Formula; Space group; Functional; Result
Li6VO5Cl; F-43m, cubic; r2SCAN shifted to the HSE06 gap; "absorption threshold for vertical transitions at α = 10 μm⁻¹ 5.20 eV; α_dir(589 nm) 0.00 per μm; ideal solar cell efficiency for a 0.5 μm thick absorber with direct absorption only 0.0 %"
NaBa4Am3O12; Im-3m, cubic; r2SCAN shifted to the HSE06 gap; "absorption threshold for vertical transitions at α = 10 μm⁻¹ 4.56 eV; α_dir(589 nm) 0.00 per μm; ideal solar cell efficiency for a 0.5 μm thick absorber with direct absorption only 1.6 %"
silicon tetrafluoride; I-43m, cubic; r2SCAN+rVV10 shifted to the HSE06 gap; "absorption threshold for vertical transitions at α = 10 μm⁻¹ 11.40 eV; α_dir(589 nm) 0.00 per μm; ideal solar cell efficiency for a 0.5 μm thick absorber with direct absorption only 0.0 %"
Rb4CaNp3O12; Im-3m, cubic; r2SCAN shifted to the HSE06 gap; "absorption threshold for vertical transitions at α = 10 μm⁻¹ 4.38 eV; α_dir(589 nm) 0.00 per μm; ideal solar cell efficiency for a 0.5 μm thick absorber with direct absorption only 0.0 %"
CsTlSe4; Cm, monoclinic; r2SCAN+rVV10 shifted to the HSE06 gap; "absorption threshold for vertical transitions at α = 10 μm⁻¹ 0.45 eV; ideal solar cell efficiency for a 0.5 μm thick absorber with direct absorption only 7.8 %"
Sr2PtZrO6; Fm-3m; r2SCAN shifted to the HSE06 gap; "absorption threshold for vertical transitions at α = 10 μm⁻¹ 5.01 eV; α_dir(589 nm) 0.00 per μm; ideal solar cell efficiency for a 0.5 μm thick absorber with direct absorption only 0.1 %"
InO(OH); P213; r2SCAN shifted to the HSE06 gap; "absorption threshold for vertical transitions at α = 10 μm⁻¹ 4.69 eV; α_dir(589 nm) 0.00 per μm; ideal solar cell efficiency for a 0.5 μm thick absorber with direct absorption only 1.2 %"
Zn3Sb4O6F6; I-43m, cubic; r2SCAN shifted to the HSE06 gap; "absorption threshold for vertical transitions at α = 10 μm⁻¹ 5.30 eV; α_dir(589 nm) 0.00 per μm; ideal solar cell efficiency for a 0.5 μm thick absorber with direct absorption only 0.0 %"
cubic zirconium pyrophosphate; Pa-3, cubic; r2SCAN shifted to the HSE06 gap; "absorption threshold for vertical transitions at α = 10 μm⁻¹ 6.84 eV; α_dir(589 nm) 0.00 per μm; ideal solar cell efficiency for a 0.5 μm thick absorber with direct absorption only 0.0 %"
K2UTaO6; Fm-3m, cubic; r2SCAN+U shifted to the HSE06 gap; "absorption threshold for vertical transitions at α = 10 μm⁻¹ 4.94 eV; α_dir(589 nm) 0.00 per μm; ideal solar cell efficiency for a 0.5 μm thick absorber with direct absorption only 0.0 %"
Rb2NaGaF6; Fm-3m, cubic; r2SCAN shifted to the HSE06 gap; "absorption threshold for vertical transitions at α = 10 μm⁻¹ 9.38 eV; α_dir(589 nm) 0.00 per μm; ideal solar cell efficiency for a 0.5 μm thick absorber with direct absorption only 0.0 %"
Cs2PbMgBr6; Fm-3m, cubic; r2SCAN shifted to the HSE06 gap+SOC; "absorption threshold for vertical transitions at α = 10 μm⁻¹ 3.83 eV; α_dir(589 nm) 0.00 per μm; ideal solar cell efficiency for a 0.5 μm thick absorber with direct absorption only 0.4 %"
K6PbI8; Fm-3m, cubic; r2SCAN shifted to the HSE06 gap+SOC; "absorption threshold for vertical transitions at α = 10 μm⁻¹ 3.59 eV; α_dir(589 nm) 0.00 per μm; ideal solar cell efficiency for a 0.5 μm thick absorber with direct absorption only 0.9 %"
Na6CaBr8; Fm-3m, cubic; r2SCAN+rVV10 shifted to the HSE06 gap; "absorption threshold for vertical transitions at α = 10 μm⁻¹ 6.39 eV; α_dir(589 nm) 0.00 per μm; ideal solar cell efficiency for a 0.5 μm thick absorber with direct absorption only 0.0 %"
K2AgAuF6; I4/mmm, tetragonal; r2SCAN shifted to the HSE06 gap; "absorption threshold for vertical transitions at α = 10 μm⁻¹ 1.16 eV; ideal solar cell efficiency for a 0.5 μm thick absorber with direct absorption only 27.0 %"
K2NaMoF6; Fm-3m, cubic; r2SCAN+U shifted to the HSE06 gap; "absorption threshold for vertical transitions at α = 10 μm⁻¹ 8.34 eV; α_dir(589 nm) 0.00 per μm; ideal solar cell efficiency for a 0.5 μm thick absorber with direct absorption only 0.0 %"